Compound, Space group, Theory, Second-order elastic constant C11 [GPa], Second-order elastic constant C12 [GPa], Second-order elastic constant C13 [GPa], Second-order elastic constant C33 [GPa], Second-order elastic constant C44 [GPa]
CaNi2Ga9, No. 191, r2SCAN, 122, 94.7, 39.2, 125, 17.8